Computed values

formula & case & method & remark & result \\
\hline
gaseous Hf(MeCp)Me & name: methyl(methylcyclopentadienyl)hafnium & B2GP-PLYP-D3(BJ)//ωB97X-D3(BJ) & not checked against measurements & vertical IP 6.19 eV; adiabatic ionization energy 5.84 eV \\
Ta5 cluster on Ru(0001) & lowest flat-lying form & r²SCAN+rVV10 & - & shortest Ta-Ta internuclear distance in the cluster 2.73 angstrom; shortest distance to a surface Ru atom 2.37 angstrom; net atomic charge summed over the cluster, Bader method 3.16 e; net Hirshfeld spin moment of the cluster 0.0 μB; E_adh (vs. isolated cluster at its as-adsorbed geometry, positive if bound) 25.88 eV \\